a-HfO2–crystalline PtW interface, interfacial oxygen 7 nm⁻² by r²SCAN with HSE06 band edges (remark: a learned potential made the glass; doubtful) => Schottky barrier to the valence band 2.458 eV
Ru4Si3(001) deposited on LiF(100) by r²SCAN+rVV10 (remark: this method failed a lab check: work of separation) => ideal work of separation (W_sep) 0.40 J m⁻²